Computed values

With DFT-r2SCAN, we obtain for anhydrous copper nitroprusside (FeCuC5N6O) (+1.6% biaxial strain parallel to (110), zero out-of-plane strain) a computed band-gap energy of 1.75 eV.